Simulation summary

compound & space group & system & theory & remark & lowest optical phonon at the zone centre (negative if imaginary) [cm⁻¹] \\
\hline
SrCu3O4 & Cmmm & - & MACE-MPA-0 (machine-learned potential) & - & 92.81 \\
Ir3Pd2 & I4/mmm & - & PET-OMat-S (machine-learned potential) & - & 69.76 \\
YCo$_{2}$As$_{2}$ & I4/mmm, tetragonal & - & LDA & - & 126.6 \\
C7H10N2O2 & P-1 & at 6 GPa & rVV10 & doubtful: the cell isn't fully relaxed & 101.4 \\